Relaxed structures from a DFT study of the reaction O-AlMeCl* + N2O → O-AlCl(OMe)* + N2 (oxidant's insertion; following O-H* + AlMe2Cl → O-AlMeCl* + CH4; the grafted Al is bonded to one O and one OH of the surface) on α-cristobalite SiO2(101) with 4.9 single silanols per nm²

They can include metastable forms, forms that only their symmetry keeps from distorting, and reference structures, such as a clean host or a free molecule. Many lattices were held, and may come from another functional. Learned potentials proposed many of the starting structures, and made any amorphous part.

A slab (1 Al, 1 C, 1 Cl, 18 H, 2 N, 65 O and 32 Si atoms), relaxed in r2SCAN+rVV10 with the first 40 atoms held:
120
Lattice="12.8567 0 0 -2.0524 12.6918 0 0 0 25" pbc="T T F"
H 7.08 2.814 6
H 3.353 5.987 6
H -0.375 9.16 6
H 8.755 12.333 6
H 1.73 0.184 6.474
H 10.859 3.357 6.474
H 7.132 6.53 6.474
H 3.405 9.703 6.474
O 5.86 1.102 7.332
O 2.133 4.275 7.332
O 11.262 7.448 7.332
O 7.535 10.621 7.332
Si 6.589 2.542 7.355
Si 2.862 5.715 7.355
Si -0.866 8.888 7.355
Si 8.264 12.061 7.355
Si 2.254 0.294 7.843
O 9.266 0.518 7.774
Si 11.383 3.467 7.843
O 5.539 3.691 7.774
Si 7.656 6.64 7.843
O 1.812 6.864 7.774
Si 3.929 9.813 7.843
O 10.942 10.037 7.774
O 0 2.816 7.898
O 9.129 5.989 7.898
O 5.402 9.162 7.898
O 1.675 12.335 7.898
Si 5.232 0.017 8.345
O 2.383 1.84 8.29
Si 1.505 3.19 8.345
O 11.512 5.013 8.29
Si 10.634 6.363 8.345
O 7.785 8.186 8.29
Si 6.907 9.536 8.345
O 4.058 11.358 8.29
O 7.806 2.577 8.414
O 4.078 5.75 8.414
O 0.351 8.923 8.414
O 9.48 12.096 8.414
Si 1.645 8.063 8.846
Si 9.106 1.718 8.857
O 10.409 2.672 8.87
Si 5.378 4.897 8.86
O 6.684 5.847 8.867
O 2.954 9.015 8.87
Si 10.783 11.238 8.853
O -0.774 12.198 8.864
O 5.242 0.663 9.828
O 1.525 3.835 9.821
O 10.638 7.002 9.826
O 6.974 10.162 9.83
O 1.392 7.453 10.317
O 10.613 10.66 10.35
O 8.909 1.145 10.363
O 5.183 4.377 10.381
O 0.056 2.162 11.215
O 5.533 8.453 11.21
O 1.744 11.668 11.218
Si 4.559 0.397 11.265
Si 0.838 3.581 11.253
O 9.231 5.314 11.263
Si 9.993 6.749 11.28
Si 6.321 9.866 11.267
O -0.187 4.778 11.592
O 8.964 7.943 11.638
O 5.262 11.062 11.57
O 3.569 1.606 11.652
Si 1.905 7.652 11.837
Si 9.388 1.334 11.903
Si 5.645 4.564 11.927
Si 11.095 10.879 11.884
O 3.384 7.018 11.99
O 10.864 0.742 12.147
O -0.296 10.264 12.146
O 7.119 3.956 12.151
O 2.059 9.215 12.193
O -1.651 12.45 12.249
O 9.452 2.887 12.321
Si 4.885 7.485 12.339
O 5.754 0.389 12.378
Si 12.417 1.127 12.369
O 1.999 3.599 12.378
Si 8.671 4.301 12.407
O 5.735 6.112 12.4
O 11.166 6.785 12.389
O 7.438 9.898 12.429
Si 1.266 10.615 12.378
Si 5.02 12.212 12.659
O 8.345 0.484 12.836
Si 3.32 2.759 12.772
Si -0.394 5.896 12.754
O 0.905 6.859 12.826
Si 8.799 9.073 12.798
O 10.026 10.123 12.824
O 4.604 3.737 12.85
O 4.981 8.381 13.702
O -0.21 1.827 13.823
O 1.64 11.249 13.793
O 8.876 4.993 13.865
H 4.974 10.45 14.085
O 4.605 11.361 14.066
H 0.691 1.77 14.175
O 2.93 2.118 14.21
H 9.786 5.028 14.197
O -0.753 5.166 14.163
H -0.396 4.281 14.31
H 8.482 7.475 14.334
O 8.688 8.413 14.265
H 4.381 8.229 14.448
H 3.551 1.547 14.679
N -0.482 8.738 15.016
Al 2.883 11.372 14.986
H 5.352 1.174 15.532
N -0.341 9.686 15.61
Cl 3.121 9.484 16.002
C 4.951 0.297 16.059
O -0.189 10.684 16.228
H 3.963 0.553 16.459
H 5.599 0.165 16.932

A slab (1 Al, 1 C, 1 Cl, 18 H, 2 N, 65 O and 32 Si atoms), relaxed in r2SCAN+rVV10 with the first 40 atoms held:
120
Lattice="12.8567 0 0 -2.0524 12.6918 0 0 0 25" pbc="T T F"
H 7.08 2.814 6
H 3.353 5.987 6
H -0.375 9.16 6
H 8.755 12.333 6
H 1.73 0.184 6.474
H 10.859 3.357 6.474
H 7.132 6.53 6.474
H 3.405 9.703 6.474
O 5.86 1.102 7.332
O 2.133 4.275 7.332
O 11.262 7.448 7.332
O 7.535 10.621 7.332
Si 6.589 2.542 7.355
Si 2.862 5.715 7.355
Si -0.866 8.888 7.355
Si 8.264 12.061 7.355
Si 2.254 0.294 7.843
O 9.266 0.518 7.774
Si 11.383 3.467 7.843
O 5.539 3.691 7.774
Si 7.656 6.64 7.843
O 1.812 6.864 7.774
Si 3.929 9.813 7.843
O 10.942 10.037 7.774
O 0 2.816 7.898
O 9.129 5.989 7.898
O 5.402 9.162 7.898
O 1.675 12.335 7.898
Si 5.232 0.017 8.345
O 2.383 1.84 8.29
Si 1.505 3.19 8.345
O 11.512 5.013 8.29
Si 10.634 6.363 8.345
O 7.785 8.186 8.29
Si 6.907 9.536 8.345
O 4.058 11.358 8.29
O 7.806 2.577 8.414
O 4.078 5.75 8.414
O 0.351 8.923 8.414
O 9.48 12.096 8.414
Si 1.644 8.062 8.845
Si 9.108 1.72 8.855
O 10.409 2.675 8.868
Si 5.377 4.896 8.86
O 6.683 5.848 8.866
O 2.954 9.014 8.869
Si 10.784 11.237 8.854
O -0.775 12.198 8.864
O 5.235 0.672 9.821
O 1.536 3.833 9.822
O 10.644 7.006 9.824
O 6.949 10.151 9.838
O 1.393 7.446 10.315
O 10.618 10.651 10.348
O 8.927 1.151 10.364
O 5.182 4.376 10.38
O 0.055 2.18 11.223
O 9.196 5.341 11.248
O 1.733 11.685 11.222
Si 4.541 0.42 11.254
Si 0.854 3.59 11.259
Si 9.98 6.763 11.27
O 5.494 8.483 11.263
Si 6.305 9.882 11.286
O 3.553 1.629 11.632
O -0.167 4.798 11.581
O 8.963 7.969 11.616
O 5.268 11.096 11.597
Si 1.895 7.66 11.834
Si 9.41 1.368 11.898
Si 5.633 4.557 11.929
Si -1.761 10.881 11.884
O 3.364 7.008 12.009
O 10.875 0.77 12.175
O 7.112 3.954 12.155
O 2.063 9.225 12.166
O -0.298 10.259 12.157
O -1.644 12.456 12.215
O 9.472 2.926 12.296
O 5.749 0.427 12.352
Si 12.438 1.136 12.376
O 1.998 3.602 12.399
Si 8.66 4.321 12.394
O 5.725 6.109 12.399
O 11.143 6.777 12.391
Si 4.864 7.477 12.367
O 7.431 9.912 12.439
Si 1.263 10.619 12.372
Si 5.025 12.28 12.646
Si -0.4 5.904 12.744
O 8.349 0.546 12.834
Si 3.315 2.745 12.799
O 0.873 6.902 12.833
Si 8.794 9.083 12.791
O 10.018 10.133 12.821
O 4.598 3.736 12.856
O -0.155 1.812 13.834
O 4.948 8.337 13.755
O 1.647 11.229 13.792
O 8.864 5.011 13.855
O 4.608 11.507 14.097
H 0.76 1.764 14.158
O 2.967 2.07 14.217
H 9.773 5.043 14.188
O -0.747 5.169 14.153
O 8.679 8.392 14.245
H 5.023 10.635 14.244
H -0.372 4.293 14.306
H 8.48 7.45 14.283
H 4.477 8.037 14.54
H 3.633 1.482 14.676
Al 2.876 11.589 14.921
N -1.171 11.62 15.334
O 4.764 0.538 15.403
H 6.333 1.884 15.591
C 5.663 1.281 16.216
N -0.48 11.782 16.171
Cl 3.235 10.086 16.373
H 6.268 0.624 16.85
H 5.095 1.954 16.863

A slab (1 Al, 1 C, 1 Cl, 18 H, 2 N, 65 O and 32 Si atoms), relaxed in r2SCAN+rVV10 with the first 40 atoms held:
120
Lattice="12.8567 0 0 -2.0524 12.6918 0 0 0 25" pbc="T T F"
H 7.08 2.814 6
H 3.353 5.987 6
H -0.375 9.16 6
H 8.755 12.333 6
H 1.73 0.184 6.474
H 10.859 3.357 6.474
H 7.132 6.53 6.474
H 3.405 9.703 6.474
O 5.86 1.102 7.332
O 2.133 4.275 7.332
O 11.262 7.448 7.332
O 7.535 10.621 7.332
Si 6.589 2.542 7.355
Si 2.862 5.715 7.355
Si -0.866 8.888 7.355
Si 8.264 12.061 7.355
Si 2.254 0.295 7.843
O 9.267 0.518 7.774
Si 11.383 3.467 7.843
O 5.539 3.691 7.774
Si 7.656 6.64 7.843
O 1.812 6.864 7.774
Si 3.929 9.813 7.843
O 10.941 10.037 7.774
O 0 2.816 7.898
O 9.129 5.989 7.898
O 5.402 9.162 7.898
O 1.675 12.335 7.898
Si 5.232 0.017 8.345
O 2.383 1.84 8.29
Si 1.505 3.19 8.345
O 11.512 5.013 8.29
Si 10.634 6.363 8.345
O 7.785 8.186 8.29
Si 6.907 9.536 8.345
O 4.058 11.358 8.29
O 7.806 2.577 8.414
O 4.078 5.75 8.414
O 0.351 8.923 8.414
O 9.481 12.096 8.414
Si 9.105 1.717 8.856
O 10.407 2.674 8.867
Si 5.378 4.894 8.857
O 6.682 5.849 8.865
Si 1.651 8.065 8.85
O 2.954 9.021 8.866
Si 10.783 11.238 8.857
O -0.775 12.198 8.863
O 5.218 0.666 9.826
O 1.521 3.847 9.812
O 10.62 6.998 9.832
O 6.957 10.2 9.807
O 1.46 7.47 10.339
O 8.915 1.13 10.355
O 5.187 4.351 10.368
O 10.623 10.659 10.36
O 0.033 2.202 11.221
Si 0.824 3.617 11.242
O 5.471 8.518 11.172
Si 6.256 9.932 11.22
Si 4.527 0.453 11.27
O 9.185 5.365 11.312
Si 9.965 6.785 11.291
O 1.675 11.742 11.261
O -0.196 4.832 11.549
O 5.209 11.133 11.516
O 3.564 1.691 11.633
O 8.962 8.008 11.635
Si 9.383 1.348 11.894
Si 5.646 4.57 11.909
Si 1.926 7.721 11.87
Si 11.084 10.9 11.899
O 3.406 7.126 12.132
O 10.857 0.761 12.167
O 7.106 3.942 12.168
O 2.045 9.29 12.198
O -0.319 10.289 12.224
O -1.668 12.475 12.233
O 9.458 2.91 12.268
O 5.78 6.139 12.292
Si 4.949 7.517 12.347
O 5.732 0.445 12.37
Si 12.409 1.157 12.374
O 1.975 3.661 12.371
Si 8.654 4.304 12.429
O 11.149 6.823 12.398
O 7.386 9.989 12.37
Si 1.243 10.681 12.431
Si 4.991 12.262 12.64
Si -0.394 5.934 12.72
O 8.332 0.51 12.826
Si 3.298 2.821 12.777
O 0.88 6.929 12.821
Si 8.721 9.154 12.76
O 10.001 10.14 12.841
O 4.572 3.816 12.853
O -0.191 1.846 13.827
O 5.19 8.313 13.764
O 1.649 11.303 13.84
O 8.866 4.921 13.912
H 4.962 10.465 14.048
O 4.597 11.374 14.027
O -0.719 5.203 14.139
H 0.723 1.81 14.154
O 2.886 2.171 14.197
H 9.776 4.99 14.231
H 6.063 8.186 14.167
O 8.319 8.52 14.199
H -0.347 4.325 14.289
H 3.54 1.67 14.719
H 8.988 8.042 14.703
Al 2.915 11.382 15.018
O 0.154 8.875 15.223
N -0.908 8.38 15.338
N 10.936 7.898 15.46
H 3.132 8.934 15.726
Cl 5.062 0.672 15.854
C 3.152 9.902 16.238
H 4.096 9.964 16.791
H 2.351 9.884 16.984

A slab (1 Al, 1 C, 1 Cl, 18 H, 2 N, 65 O and 32 Si atoms), relaxed in r2SCAN+rVV10 with the first 40 atoms held:
120
Lattice="12.8567 0 0 -2.0524 12.6918 0 0 0 25" pbc="T T F"
H 7.08 2.814 6
H 3.353 5.987 6
H -0.375 9.16 6
H 8.755 12.333 6
H 1.73 0.184 6.474
H 10.859 3.357 6.474
H 7.132 6.53 6.474
H 3.405 9.703 6.474
O 5.86 1.102 7.332
O 2.133 4.275 7.332
O 11.262 7.448 7.332
O 7.535 10.621 7.332
Si 6.589 2.542 7.355
Si 2.862 5.715 7.355
Si -0.866 8.888 7.355
Si 8.264 12.061 7.355
Si 2.254 0.295 7.843
O 9.267 0.518 7.774
Si 11.383 3.467 7.843
O 5.539 3.691 7.774
Si 7.656 6.64 7.843
O 1.812 6.864 7.774
Si 3.929 9.813 7.843
O 10.941 10.037 7.774
O 0 2.816 7.898
O 9.129 5.989 7.898
O 5.402 9.162 7.898
O 1.675 12.335 7.898
Si 5.232 0.017 8.345
O 2.383 1.84 8.29
Si 1.505 3.19 8.345
O 11.512 5.013 8.29
Si 10.634 6.363 8.345
O 7.785 8.186 8.29
Si 6.907 9.536 8.345
O 4.058 11.358 8.29
O 7.806 2.577 8.414
O 4.078 5.75 8.414
O 0.351 8.923 8.414
O 9.481 12.096 8.414
Si 9.105 1.718 8.858
O 10.407 2.673 8.867
Si 5.379 4.895 8.857
O 6.682 5.849 8.864
Si 1.65 8.064 8.85
O 2.954 9.02 8.866
Si 10.783 11.237 8.856
O -0.775 12.197 8.864
O 5.218 0.663 9.827
O 1.508 3.841 9.816
O 10.646 7.003 9.825
O 6.963 10.189 9.814
O 1.45 7.461 10.334
O 8.906 1.148 10.365
O 5.191 4.36 10.373
O 10.609 10.655 10.354
O 0.026 2.198 11.238
O 5.458 8.516 11.17
Si 6.261 9.92 11.229
Si 4.521 0.451 11.268
Si 0.815 3.615 11.251
O 9.194 5.338 11.251
Si 9.969 6.764 11.264
O 1.662 11.743 11.256
O 5.223 11.127 11.524
O 3.564 1.693 11.631
O -0.204 4.83 11.566
O 8.941 7.973 11.585
Si 9.368 1.351 11.908
Si 5.639 4.581 11.917
Si 1.906 7.714 11.868
Si 11.059 10.887 11.897
O 3.388 7.123 12.13
O 10.841 0.766 12.174
O 7.106 3.972 12.183
O 2.028 9.286 12.179
O -0.338 10.287 12.211
O -1.7 12.46 12.241
O 9.441 2.911 12.306
O 5.765 6.149 12.311
Si 4.926 7.524 12.347
O 5.722 0.429 12.372
Si 12.395 1.151 12.388
O 1.975 3.662 12.371
Si 8.661 4.322 12.407
O 11.122 6.81 12.397
O 7.385 9.949 12.39
Si 1.224 10.675 12.415
Si 4.981 12.25 12.648
Si -0.413 5.937 12.737
Si 8.722 9.092 12.739
O 8.316 0.509 12.837
Si 3.295 2.82 12.778
O 0.865 6.925 12.822
O 9.981 10.102 12.824
O 4.572 3.815 12.855
O -0.208 1.836 13.841
O 5.153 8.334 13.761
O 1.614 11.28 13.836
O 8.92 5.024 13.854
H 4.919 10.429 14.024
O 4.573 11.348 14.024
O -0.767 5.196 14.143
H 0.693 1.763 14.195
O 2.888 2.166 14.197
H 9.831 4.982 14.182
H 6.025 8.211 14.167
O 8.379 8.372 14.158
H -0.357 4.341 14.32
H 8.74 7.49 14.311
H 3.542 1.663 14.718
O -0.492 8.864 14.997
Al 2.887 11.365 15.009
N -0.866 9.955 15.255
N -1.222 10.999 15.494
H 3.042 8.91 15.702
Cl 5.061 0.654 15.839
C 3.066 9.872 16.224
H 3.992 9.91 16.806
H 2.243 9.862 16.947

A slab (1 Al, 1 C, 1 Cl, 18 H, 2 N, 65 O and 32 Si atoms), relaxed in r2SCAN+rVV10 with the first 40 atoms held:
120
Lattice="12.8567 0 0 -2.0524 12.6918 0 0 0 25" pbc="T T F"
H 7.08 2.814 6
H 3.353 5.987 6
H -0.375 9.16 6
H 8.755 12.333 6
H 1.73 0.184 6.474
H 10.859 3.357 6.474
H 7.132 6.53 6.474
H 3.405 9.703 6.474
O 5.86 1.102 7.332
O 2.133 4.275 7.332
O 11.262 7.448 7.332
O 7.535 10.621 7.332
Si 6.589 2.542 7.355
Si 2.862 5.715 7.355
Si -0.866 8.888 7.355
Si 8.264 12.061 7.355
Si 2.254 0.295 7.843
O 9.267 0.518 7.774
Si 11.383 3.467 7.843
O 5.539 3.691 7.774
Si 7.656 6.64 7.843
O 1.812 6.864 7.774
Si 3.929 9.813 7.843
O 10.941 10.037 7.774
O 0 2.816 7.898
O 9.129 5.989 7.898
O 5.402 9.162 7.898
O 1.675 12.335 7.898
Si 5.232 0.017 8.345
O 2.383 1.84 8.29
Si 1.505 3.19 8.345
O 11.512 5.013 8.29
Si 10.634 6.363 8.345
O 7.785 8.186 8.29
Si 6.907 9.536 8.345
O 4.058 11.358 8.29
O 7.806 2.577 8.414
O 4.078 5.75 8.414
O 0.351 8.923 8.414
O 9.481 12.096 8.414
Si 1.652 8.066 8.845
Si 9.105 1.719 8.858
O 10.408 2.674 8.868
Si 5.374 4.895 8.853
O 6.683 5.844 8.867
O 2.955 9.022 8.865
Si 10.785 11.237 8.857
O -0.776 12.199 8.863
O 5.228 0.663 9.826
O 1.488 3.848 9.816
O 10.658 6.98 9.835
O 6.976 10.177 9.821
O 1.46 7.465 10.327
O 8.907 1.155 10.366
O 5.139 4.36 10.359
O 10.64 10.644 10.356
O 5.509 8.464 11.171
Si 6.293 9.878 11.239
Si 4.549 0.436 11.273
O 0.074 2.186 11.269
Si 0.841 3.613 11.273
O 9.211 5.331 11.298
Si 10.008 6.744 11.289
O 1.694 11.727 11.259
O -0.189 4.808 11.634
O 8.983 7.96 11.601
O 5.247 11.075 11.552
O 3.588 1.667 11.652
Si 1.956 7.715 11.846
Si 9.395 1.334 11.905
Si 5.653 4.53 11.885
Si -1.743 10.874 11.893
O 7.117 3.878 12.026
O 10.87 0.736 12.126
O 3.427 7.08 12.077
O 2.104 9.283 12.172
O -0.287 10.26 12.218
O -1.655 12.445 12.236
O 9.46 2.884 12.344
O 5.812 6.091 12.319
Si 4.963 7.465 12.333
O 5.762 0.408 12.363
Si 12.417 1.126 12.392
O 2.032 3.667 12.355
Si 8.64 4.273 12.393
O 11.16 6.781 12.422
O 7.414 9.89 12.404
Si 1.276 10.657 12.424
Si 5.017 12.227 12.649
Si 8.78 9.085 12.75
O 8.358 0.474 12.832
Si 3.324 2.803 12.789
Si -0.345 5.948 12.782
O 0.905 6.968 12.811
O 10.035 10.098 12.831
O 4.621 3.773 12.866
O 5.156 8.264 13.756
O 1.672 11.262 13.843
O -0.267 1.761 13.871
O 8.832 4.874 13.888
O 4.618 11.36 14.048
H 8.584 5.791 14.051
H 4.979 10.45 14.072
H 0.637 1.888 14.197
O 2.897 2.166 14.207
H 5.966 8.073 14.246
O 8.504 8.353 14.18
O -0.436 5.344 14.277
H 11.785 4.642 14.449
H 3.54 1.656 14.733
H 9.248 8.314 14.797
Al 2.931 11.363 15.028
O 0.446 8.693 15.289
N -0.696 8.454 15.42
N 11.065 8.225 15.56
H 3.242 8.928 15.759
Cl 5.062 0.654 15.859
C 3.215 9.901 16.261
H 4.154 10.017 16.814
H 2.416 9.85 17.007

A slab (1 Al, 1 C, 1 Cl, 18 H, 2 N, 65 O and 32 Si atoms), relaxed in r2SCAN+rVV10 with the first 40 atoms held:
120
Lattice="12.8567 0 0 -2.0524 12.6918 0 0 0 25" pbc="T T F"
H 7.08 2.814 6
H 3.353 5.987 6
H -0.375 9.16 6
H 8.755 12.333 6
H 1.73 0.184 6.474
H 10.859 3.357 6.474
H 7.132 6.53 6.474
H 3.405 9.703 6.474
O 5.86 1.102 7.332
O 2.133 4.275 7.332
O 11.262 7.448 7.332
O 7.535 10.621 7.332
Si 6.589 2.542 7.355
Si 2.862 5.715 7.355
Si -0.866 8.888 7.355
Si 8.264 12.061 7.355
Si 2.254 0.294 7.843
O 9.266 0.518 7.774
Si 11.383 3.467 7.843
O 5.539 3.691 7.774
Si 7.656 6.64 7.843
O 1.812 6.864 7.774
Si 3.929 9.813 7.843
O 10.942 10.037 7.774
O 0 2.816 7.898
O 9.129 5.989 7.898
O 5.402 9.162 7.898
O 1.675 12.335 7.898
Si 5.232 0.017 8.345
O 2.383 1.84 8.29
Si 1.505 3.19 8.345
O 11.512 5.013 8.29
Si 10.634 6.363 8.345
O 7.785 8.186 8.29
Si 6.907 9.536 8.345
O 4.058 11.358 8.29
O 7.806 2.577 8.414
O 4.078 5.75 8.414
O 0.351 8.923 8.414
O 9.48 12.096 8.414
Si 9.107 1.72 8.853
O 10.408 2.676 8.867
Si 5.378 4.891 8.851
O 6.678 5.851 8.866
Si 1.652 8.064 8.85
O 2.953 9.022 8.865
Si 10.785 11.237 8.857
O -0.776 12.2 8.864
O 5.218 0.679 9.819
O 1.507 3.859 9.808
O 10.65 7.014 9.821
O 6.915 10.185 9.825
O 5.192 4.293 10.34
O 1.467 7.457 10.334
O 8.93 1.146 10.359
O 10.637 10.648 10.356
Si 0.825 3.658 11.25
Si 4.519 0.485 11.26
O 0.04 2.241 11.256
O 9.153 5.404 11.252
Si 9.961 6.808 11.26
O 5.419 8.58 11.267
Si 6.241 9.97 11.27
O 1.679 11.769 11.265
O 3.543 1.718 11.612
O -0.19 4.877 11.563
O 8.962 8.04 11.573
O 5.24 11.205 11.592
Si 9.415 1.401 11.886
Si 5.659 4.547 11.871
Si 1.929 7.727 11.864
Si -1.759 10.906 11.894
O 2.063 9.302 12.15
O 10.871 0.788 12.179
O 9.515 2.971 12.23
O 7.125 3.934 12.152
O 5.793 6.128 12.168
O 3.391 7.104 12.156
O -0.303 10.306 12.231
O -1.659 12.487 12.197
O 5.72 0.508 12.362
Si 12.429 1.168 12.388
O 1.993 3.718 12.361
Si 8.667 4.338 12.381
O 11.109 6.833 12.401
Si 4.94 7.482 12.369
O 7.401 10.002 12.398
Si 1.265 10.687 12.419
Si -0.41 5.982 12.732
Si 8.74 9.154 12.731
Si 5.001 12.374 12.67
O 8.341 0.626 12.84
Si 3.298 2.848 12.761
O 4.596 3.814 12.842
O 0.856 6.983 12.824
O 10.004 10.155 12.83
O 1.695 11.278 13.835
O -0.165 1.801 13.86
O 8.905 4.996 13.851
O 5.22 8.08 13.858
O -0.757 5.26 14.15
O 4.618 11.648 14.136
H 0.758 1.8 14.163
O 2.869 2.199 14.176
H 9.809 4.936 14.192
H 6.135 7.972 14.153
O 8.401 8.421 14.151
H 8.864 7.598 14.349
H -0.239 4.492 14.413
H 5.328 11.159 14.6
H 3.502 1.695 14.724
Al 2.917 11.433 15.045
O 6.698 10.567 15.631
H 3.659 9.074 15.727
Cl 4.815 0.666 16.008
N 6.693 9.548 16.245
C 3.281 9.96 16.248
N 6.707 8.587 16.827
H 2.369 9.656 16.773
H 4.003 10.232 17.027

A slab (1 Al, 1 C, 1 Cl, 18 H, 64 O and 32 Si atoms), relaxed in r2SCAN+rVV10 with the first 40 atoms held:
117
Lattice="12.8567 0 0 -2.0524 12.6918 0 0 0 25" pbc="T T F"
H 7.08 2.814 6
H 3.353 5.987 6
H -0.375 9.16 6
H 8.755 12.333 6
H 1.73 0.184 6.474
H 10.859 3.357 6.474
H 7.132 6.53 6.474
H 3.405 9.703 6.474
O 5.86 1.102 7.332
O 2.133 4.275 7.332
O 11.262 7.448 7.332
O 7.535 10.621 7.332
Si 6.589 2.542 7.355
Si 2.862 5.715 7.355
Si -0.866 8.888 7.355
Si 8.264 12.061 7.355
Si 2.254 0.294 7.843
O 9.266 0.518 7.774
Si 11.383 3.467 7.843
O 5.539 3.691 7.774
Si 7.656 6.64 7.843
O 1.812 6.864 7.774
Si 3.929 9.813 7.843
O 10.942 10.037 7.774
O 0 2.816 7.898
O 9.129 5.989 7.898
O 5.402 9.162 7.898
O 1.675 12.335 7.898
Si 5.232 0.017 8.345
O 2.383 1.84 8.29
Si 1.505 3.19 8.345
O 11.512 5.013 8.29
Si 10.634 6.363 8.345
O 7.785 8.186 8.29
Si 6.907 9.536 8.345
O 4.058 11.358 8.29
O 7.806 2.577 8.414
O 4.078 5.75 8.414
O 0.351 8.923 8.414
O 9.48 12.096 8.414
Si 1.646 8.063 8.847
Si 9.106 1.719 8.856
O 10.408 2.673 8.868
Si 5.378 4.896 8.858
O 6.683 5.847 8.866
O 2.955 9.015 8.869
Si 10.785 11.238 8.854
O -0.775 12.2 8.863
O 5.239 0.66 9.829
O 1.53 3.84 9.818
O 10.634 7.002 9.827
O 6.97 10.162 9.829
O 1.398 7.458 10.321
O 8.91 1.143 10.359
O 5.179 4.365 10.374
O 10.628 10.661 10.353
O 0.045 2.18 11.211
Si 0.838 3.593 11.249
O 5.51 8.465 11.206
O 1.732 11.677 11.229
Si 4.555 0.402 11.267
O 9.209 5.335 11.273
Si 9.98 6.765 11.28
Si 6.305 9.874 11.263
O 3.569 1.617 11.649
O -0.178 4.8 11.578
O 8.961 7.97 11.628
O 5.259 11.082 11.559
Si 1.9 7.666 11.843
Si 9.392 1.347 11.895
Si 5.642 4.56 11.917
Si -1.758 10.891 11.89
O 3.374 7.022 12.01
O 10.864 0.75 12.146
O 7.112 3.944 12.146
O 2.059 9.228 12.196
O -0.298 10.273 12.18
O -1.646 12.466 12.235
O 9.461 2.903 12.298
Si 4.882 7.484 12.338
O 5.752 0.399 12.379
Si 12.416 1.138 12.363
O 1.993 3.603 12.38
Si 8.661 4.306 12.407
O 5.739 6.113 12.367
O 11.155 6.793 12.389
O 7.418 9.904 12.43
Si 1.266 10.628 12.399
Si -0.4 5.908 12.745
Si 5.025 12.232 12.651
O 8.347 0.506 12.832
Si 3.317 2.766 12.771
O 4.596 3.75 12.849
O 0.884 6.891 12.833
Si 8.79 9.096 12.793
O 10.012 10.149 12.82
O 5.014 8.351 13.714
O -0.209 1.838 13.817
O 1.667 11.265 13.805
O 8.844 4.975 13.875
H 5.043 10.5 14.122
O 4.636 11.39 14.068
H 0.69 1.778 14.172
O 2.929 2.121 14.21
H 9.75 5.068 14.203
O -0.753 5.17 14.15
H -0.413 4.277 14.288
O 8.708 8.434 14.261
H 8.285 7.575 14.355
H 4.387 8.24 14.446
H 3.552 1.551 14.676
Al 2.919 11.38 14.987
H 5.346 1.188 15.509
Cl 3.194 9.506 16.013
C 4.977 0.309 16.055
H 3.993 0.552 16.473
H 5.648 0.2 16.914

A slab (1 Al, 1 C, 1 Cl, 18 H, 65 O and 32 Si atoms), relaxed in r2SCAN+rVV10 with the first 40 atoms held:
118
Lattice="12.8567 0 0 -2.0524 12.6918 0 0 0 25" pbc="T T F"
H 7.08 2.814 6
H 3.353 5.987 6
H -0.375 9.16 6
H 8.755 12.333 6
H 1.73 0.184 6.474
H 10.859 3.357 6.474
H 7.132 6.53 6.474
H 3.405 9.703 6.474
O 5.86 1.102 7.332
O 2.133 4.275 7.332
O 11.262 7.448 7.332
O 7.535 10.621 7.332
Si 6.589 2.542 7.355
Si 2.862 5.715 7.355
Si -0.866 8.888 7.355
Si 8.264 12.061 7.355
Si 2.254 0.295 7.843
O 9.267 0.518 7.774
Si 11.383 3.467 7.843
O 5.539 3.691 7.774
Si 7.656 6.64 7.843
O 1.812 6.864 7.774
Si 3.929 9.813 7.843
O 10.941 10.037 7.774
O 0 2.816 7.898
O 9.129 5.989 7.898
O 5.402 9.162 7.898
O 1.675 12.335 7.898
Si 5.232 0.017 8.345
O 2.383 1.84 8.29
Si 1.505 3.19 8.345
O 11.512 5.013 8.29
Si 10.634 6.363 8.345
O 7.785 8.186 8.29
Si 6.907 9.536 8.345
O 4.058 11.358 8.29
O 7.806 2.577 8.414
O 4.078 5.75 8.414
O 0.351 8.923 8.414
O 9.481 12.096 8.414
Si 1.646 8.062 8.846
Si 9.107 1.721 8.851
O 10.409 2.675 8.867
Si 5.377 4.895 8.858
O 6.683 5.846 8.865
O 2.952 9.017 8.868
Si 10.784 11.238 8.852
O -0.774 12.198 8.863
O 5.244 0.671 9.825
O 1.538 3.836 9.82
O 10.632 7.005 9.827
O 6.951 10.149 9.836
O 1.409 7.443 10.317
O 10.615 10.66 10.348
O 8.922 1.14 10.353
O 5.176 4.353 10.368
O 0.064 2.179 11.217
O 5.485 8.47 11.248
O 1.729 11.682 11.192
Si 4.55 0.409 11.256
Si 0.859 3.592 11.258
O 9.203 5.349 11.273
Si 9.982 6.772 11.284
Si 6.292 9.868 11.275
O -0.158 4.8 11.588
O 8.97 7.981 11.64
O 5.261 11.094 11.574
O 3.563 1.614 11.652
Si 1.918 7.657 11.836
Si 9.419 1.362 11.881
Si 5.653 4.548 11.908
Si -1.756 10.887 11.88
O 3.383 7.014 12.031
O 10.884 0.752 12.14
O 7.123 3.918 12.116
O -0.295 10.256 12.143
O 2.075 9.228 12.162
O -1.629 12.459 12.229
O 9.494 2.919 12.271
O 5.763 6.1 12.345
Si 1.266 10.62 12.345
O 5.743 0.396 12.374
Si 12.438 1.134 12.365
O 2.009 3.598 12.394
Si 8.662 4.304 12.395
O 11.16 6.786 12.39
Si 4.893 7.465 12.392
O 7.418 9.918 12.431
Si 5.041 12.272 12.634
Si -0.388 5.912 12.748
O 8.364 0.536 12.82
Si 3.332 2.757 12.789
O 4.614 3.738 12.849
O 0.886 6.911 12.834
Si 8.789 9.112 12.798
O 10.023 10.151 12.826
O -0.188 1.82 13.825
O 5.065 8.196 13.819
O 1.665 11.253 13.757
O 8.821 4.951 13.873
O 4.675 11.485 14.095
H 0.71 1.757 14.183
O 2.955 2.108 14.225
H 9.719 5.087 14.205
O -0.718 5.184 14.163
H -0.386 4.288 14.297
O 8.698 8.475 14.278
H 5.274 10.753 14.33
H 8.094 7.739 14.419
H 4.34 8.609 14.356
H 3.567 1.539 14.715
Al 2.963 11.173 14.873
O 3.385 9.57 15.366
H 1.645 8.425 15.495
C 2.526 8.692 16.09
Cl 4.8 0.056 16.27
H 3.074 7.777 16.33
H 2.196 9.15 17.028
